r²SCAN+rVV10 gives the InF₃ (0001)/CaF₂ (111) interface a work of separation of 0.593 J/m², a shortest distance across of 2.03 Å and an interface dipole of 0.638 eV.
r²SCAN+rVV10 gives the ZrN (100)/hexagonal GaN (101̄0) interface (remark: this method failed a lab check: work of separation) a work of separation of 2.27 J/m².
r2SCAN gives TaOs4Al3 in Im-3m a bulk modulus of 271 GPa.
r²SCAN+rVV10 predicts that the MgO (100)/SrSnO₃ (010) interface has a work of separation of 2.11 J/m², a shortest distance across of 2.10 Å and an interface dipole of -0.894 eV.
HSE06 with r²SCAN's spin-orbit shift gives a vertical HfS₂/WTe₂ heterostructure of monolayers (remark: unreliable, as it has next to no gap) a theoretical lower sheet's gap of 1.14 eV and a theoretical upper sheet's gap of 2.01 eV.
r²SCAN+rVV10 predicts that the cubic TaN (100)/SrO (100) interface (remark: this method failed a lab check: work of separation) has a work of separation of 1.53 J/m².
r²SCAN+rVV10 predicts that Pm-3m LuMg(110) on P63mc AlN(11-20) has a shortest distance across of 2.20 Å and an interface dipole of 0.297 eV.
r²SCAN+rVV10 predicts that the HfN (100)/CoSi₂ (111) interface has a work of separation of 2.71 J/m², a shortest distance across of 2.11 Å and a contact potential of -3.03 eV.
r²SCAN+rVV10 with HSE06 band edges predicts that Ir (001) on top of Sr-terminated SrZrO₃ (101) has an electron barrier of 1.96 eV.
r²SCAN+rVV10 with HSE06 band edges predicts that I4/mmm In(101) on Fd-3m Ge(100) (remark: this method failed a lab check: a barrier's change between two metals on one substrate) has an electron barrier of 0.710 eV and a hole barrier of -0.0386 eV. Measurements on In on Ge find a Schottky barrier for electrons of 0.64 eV (300 K, n-type; average where reported values spread).
r²SCAN+rVV10 gives the ThIr₅ (0001)/Si (100) interface a shortest distance across of 2.30 Å and an interface dipole of 0.713 eV.
r²SCAN+rVV10 with HSE06 band edges gives AlGaN₂ (010) [wurtzite (10-10)]/Nb₂O₅ (001), lattice match 2 a valence offset (film less substrate) of 1.52 eV and a conduction offset (film less substrate) of 1.80 eV.
r2SCAN predicts that hexagonal ZrBeSi in P6₃/mmc has a theoretical band gap of 0.00 eV.
r²SCAN+rVV10 predicts that the hexagonal Co (0001)/AlSb (111)A interface, lattice match 3 has a shortest distance across of 2.42 Å and an interface dipole of 1.21 eV.
r²SCAN+rVV10 with HSE06 band edges predicts that Cmcm NiB(010) on C2/m Ga2O3(100) (remark: this method failed a lab check: a barrier's change between two metals on one substrate) has an electron barrier of 0.581 eV and a hole barrier of 3.59 eV.
r²SCAN+rVV10 with HSE06 band edges gives a Pt (100) contact to BiOCl (001) (remark: this method failed a lab check: a barrier's change between two metals on one substrate) an electron barrier of -0.0853 eV and a hole barrier of 3.45 eV.
r²SCAN+rVV10 with HSE06 band edges predicts that BaF₂ (110)/cubic CuI (110) has a valence offset (film less substrate) of -4.57 eV and a conduction offset (film less substrate) of 1.71 eV.
r²SCAN+rVV10 predicts that the Mg (101̄1)/YGe₃ (021) interface, lattice match 2 has a work of separation of 1.53 J/m², a shortest distance across of 2.58 Å and a contact potential of -0.679 eV.
r²SCAN+rVV10 predicts that single-layer ZrSe₂ in contact with Nb₂CS₂ has a unrelaxed work of separation of 0.278 J/m², a spacing of 3.29 Å, a work function of the contact of 5.79 eV and a change of vacuum level on adding the sheet of -0.0865 eV.
r²SCAN+rVV10 with HSE06 band edges predicts that ZnTe (111)B/Zn₂SiO₄ (213̄1) has a valence offset (film less substrate) of 2.64 eV and a conduction offset (film less substrate) of -0.181 eV.
r2SCAN predicts that Sc₃Au in contact with amorphous ZrO₂ (remark: a learned potential made the glass; this method failed a lab check: effective work function on HfO₂) has an effective work function of 3.65 eV.
r²SCAN+rVV10 with HSE06 band edges gives hexagonal ZnS (101̄0) [4H polytype]/HfS₂ (0001) a valence offset (film less substrate) of 0.546 eV and a conduction offset (film less substrate) of 2.14 eV.
HSE06+SOC predicts that In0.375Ga0.625As0.4375Sb0.5625/In0.1875Al0.8125Sb on InAs(001) has an electron barrier from the first layer into the second of 0.875 eV, a hole barrier from the first layer into the second of 0.0720 eV, a theoretical first layer's gap of 0.323 eV and a theoretical second layer's gap of 1.27 eV.
r²SCAN+rVV10 with HSE06 band edges predicts that SrTiO₃ (100)/NaInS₂ (101̄4) has a valence offset (film less substrate) of -0.802 eV and a conduction offset (film less substrate) of -0.271 eV.